Computed values

## Ba₂MgH₆ in P6₃mc, hexagonal
r2SCAN+rVV10 results
calculated band gap: 3.48 eV

## RbIrSe₂ in R-3m, rhombohedral, start: r²SCAN
GW (G0W0@r2SCAN) results
calculated band gap: 1.81 eV

## LiMgPO₄ in R3, rhombohedral
HSE06 results
calculated band gap: 7.01 eV

## MgGaIO₆ in P4₂nm, tetragonal
r2SCAN+rVV10 results
calculated band gap: 1.85 eV

## Na2LiBa4AgTe4F4 in P-4m2
HSE06 results
calculated band gap: 2.30 eV

## KCdF₃ in Pnma, orthorhombic, start: r²SCAN
GW (G0W0@r2SCAN) results
calculated band gap: 7.89 eV

## BiMoO4Cl in C2/m
HSE06 results
calculated band gap: 2.34 eV

## Ag₂BiCl₂F₃ in P-1, triclinic
HSE06 results
calculated band gap: 3.30 eV

## Bi₂MgO₄ in P4₂/mbc, tetragonal
r2SCAN+rVV10 results
calculated band gap: 2.66 eV

## Mg₂SeS in R-3m, rhombohedral
an optimally tuned hybrid with spin-orbit coupling results
calculated band gap: 3.51 eV

## Al₂TeO₆ in Pbcn, orthorhombic
r2SCAN results
calculated band gap: 3.31 eV

## Cd₂SbBr₂ in P2₁, monoclinic
r2SCAN+D4 results
calculated band gap: 1.39 eV

## CaNi₂O₃(O₂) in Pmmn, orthorhombic
r2SCAN+U results
calculated band gap: 0.39 eV

## TiO(SO₄)·H₂O in P-1, triclinic
GW (G0W0@r2SCAN) results
calculated band gap: 5.57 eV

## Y₅Ge₄Te in Pmmn, orthorhombic
r2SCAN results
calculated band gap: 0.00 eV

## Sr₁₆AuZr₇O₃₀(O₂) in P1, triclinic
r2SCAN0 results
calculated band gap: 3.49 eV

## Hf₂Ta₄C₅ in C2/m, monoclinic
r2SCAN results
calculated band gap: 0.00 eV

## Zr₈W₁₆O₆₃Te in R3, rhombohedral
r2SCAN results
calculated band gap: 2.19 eV

## LiCaLuMg₃N₄ in Pm, monoclinic
HSE06 results
calculated band gap: 3.32 eV

## chalcopyrite AgGaTe₂
QSGW results
calculated band gap: 1.64 eV
expt.: band gap 1.32 eV (chalcopyrite, direct)

## CaPb₂MgTe₂O₁₂ in I4₁md, tetragonal
HSE06 results
calculated band gap: 1.84 eV

## RhAsSe in R-3
HSE06 results
calculated band gap: 0.65 eV

## Bi₂O₂Se in I4/mmm, tetragonal
r2SCAN+rVV10 results
calculated band gap: 0.86 eV

## KBa₅SiAsO₂ in Pmn2₁, orthorhombic
r2SCAN+rVV10 results
calculated band gap: 0.23 eV